Calculated properties

| crystal | case | method | remark | result |
|---|---|---|---|---|
| a-InGaZnO4 obtained at a quenching rate of 270 K ps⁻¹ | In atom (with a share of the trapped electrons; neighbours O at 2.15, 2.20, 2.20, 2.21 and 2.56 Å; nearest metal In at 2.80 Å; 4.25 Å from the defect) at interstitial H (charge -1; as a hydroxyl; nearest metals Ga at 2.3 Å, Ga at 2.8 Å, In at 3.3 Å, In at 3.3 Å and In at 3.6 Å) | LAK ΔSCF on r2SCAN geometries | not checked against measurements; a learned potential made the glass; metals trap two of the electrons, and in HSE06 such forms are almost never as stable as charge +1; without the cell's charged background, about 0.2 eV higher per unit of positive charge | In 3d core-level binding energy shift relative to the In average in the defect-free film -0.36 eV |
| low quartz (silicon(IV) oxide) | pair made of Al at the Si position and Al at the Si position, q = -1, S = 1/2, approximately C1 symmetry | PBEsol on HSE06 geometries | - | N↑ − N↓ summed over all Al atoms -0.01 electrons; N↑ − N↓ summed over all O atoms 1.01 electrons; N↑ − N↓ summed over all Si atoms 0.00 electrons |
| clean Ru(0001) | reaction Hf(OiPr)4 → C12H27HfO4* + H* (by C-H scission; Hf(OiPr)4 = tetraisopropoxohafnium), lateral cell area: 1.57 nm² | optB88-vdW//r2SCAN+rVV10 | not checked against measurements | reaction energy with the products still adsorbed, referenced to the separated reactants -2.91 eV |
| MoOF* → MoF* + O* on Mo(321) | - | harmonic transition-state theory on optB88-vdW//rev-vdW-DF2 | the same calculation in rev-vdW-DF2 missed its lab check on barriers | log10 k_f(200 °C) in s⁻¹ 7.6; log10 k_f(300 °C) in s⁻¹ 8.7; log10 k_f(400 °C) in s⁻¹ 9.4; log10 of the reverse reaction rate per site in s⁻¹ at unit coverages and 300 °C 7.1 |